A Zn atom (bonded to 4 O; 2.97 Å from the defect) at interstitial H (charge +1; as a hydroxyl; nearest metals Zn at 2.4 Å, Zn at 2.5 Å, Zn at 2.5 Å, Zn at 2.6 Å and Zn at 2.6 Å) in amorphous In-Zn mixed oxide with a molar In-to-Zn ratio of 1:5 was studied in LAK on r²SCAN geometries (remark: such values missed their lab check; a learned potential made the glass; includes a lasting rearrangement of the glass), where its ⁶⁷Zn quadrupolar coupling constant C_Q equals -13.5 MHz.